Simulation summary

[HSE06+D3] ordered Sn0.8Ge0.2Se2 (C2/m, no. 12), 2D slab, 1-layer slab: mean nearest-neighbor separation = 2.645 Å, thickness excluding van der Waals radii = 3.236 Å, unit cell dimension a = 3.769 Å, unit-cell parameter b = 32.60 Å
[DFT-HSE06] Cs3AgF4 (Immm), (100) surface, 8.1 Å film: mean nearest-neighbor separation = 2.525 Å, height difference between the highest and lowest nuclei in the film = 6.805 Å, minimum distance between any two atoms = 2.350 Å
[DFT-r2SCAN] (100) Cu8Ge surface (I4/mmm, no. 139), 3.8 Å slab: mean nearest-neighbor separation = 2.415 Å, height difference between the highest and lowest nuclei in the film = 2.375 Å, minimum distance between any two atoms = 2.364 Å
[DFT-r2SCAN] (110) ZnCu2La3 surface (P4/mmm, no. 123), 10.3 Å slab: mean nearest-neighbor separation = 2.960 Å, height difference between the highest and lowest nuclei in the film = 8.024 Å, minimum distance between any two atoms = 2.910 Å